Computed values

## amorphous In-Ga-O with In:Ga = 1:2, O atom (bonded to 2 In and 1 Ga at 1.82 to 2.17 Å), undefected host, quenched structure no. 5
LAK on r2SCAN geometries results
remark: such values missed their lab check; a learned potential made the glass
¹⁷O quadrupole coupling C_Q (eQV_zz/h): 5.09 MHz

## α-cristobalite SiO2(101) with 4.9 single silanols per nm², band of the O-H stretch of weakly hydrogen-bonded OH bonded to Si (the lower in wavenumber of 2 such; one mode per cell) at the reacting site before the step O-H* + Si(nPr)Cl3 → O-SiCl3* + C3H8, 1.6 nm² cell
r2SCAN+rVV10 results
remark: such values missed their lab check in r2SCAN+rVV10
harmonic vibrational wavenumber ν̃: 3697 cm^-1
vibrational wavenumber in the harmonic approximation with hydrogen exchanged for deuterium: 2693 cm^-1